HSE06 predicts that AuSb2Xe2F12 (P-1, No. 2) has a calculated lowest direct bandgap of 2.16 eV and a bandgap calculated with spin–orbit coupling (SOC) of 2.07 eV.
r2SCAN+U predicts that GaV2O6 (P42nm, No. 102) has an atomic volume of 10 Å3/atom.
r2SCAN gives BaAu6Ga2Ge2 (P-1, No. 2) a CIELAB lightness L* of 81, an a* of -1, a colour coordinate b* of 4 and a metric chroma C*ab of 4.
r2SCAN gives EuHg2In (Fm-3m, No. 225) an unscreened plasma energy of the conduction electrons of 5.26 eV, a minimum unscreened ħω_p over polarizations of 5.16 eV, a lowest plasmon energy of 9.56 eV, a plasmonic FOM (−Re ε/Im ε) at 633 nm of 1.5, a solar-weighted absorptance of an optically thick sample of 27 % and a VLT (10 nm film) of 37 %.
r2SCAN gives Y4Zn5Ge6 (Cmc21, No. 36) an Y 4d partial density of states at the Fermi level per eV per Y atom of 0.12, a Zn 3d partial density of states at the Fermi level per eV per Zn atom of 0.004, a Ge 4s partial density of states at the Fermi level per eV per Ge atom of 0.007 and a Ge 4p partial density of states at the Fermi level per eV per Ge atom of 0.088.
r2SCAN gives Cu9Ag (Cmmm, No. 65) a ΔHf of 0.0 eV/atom.
r2SCAN+rVV10 gives Cs2CaThS4 (P2/m, No. 10) a Bader partial charge averaged over Cs sites of 0.79 e, a Bader partial charge averaged over Ca sites of 1.53 e, a Bader partial charge averaged over Th sites of 2.37 e and a Bader partial charge averaged over S sites of -1.37 e.
r2SCAN+U gives RbCoAsO4 (R-3, No. 148) an atomic volume of 16 Å3/atom.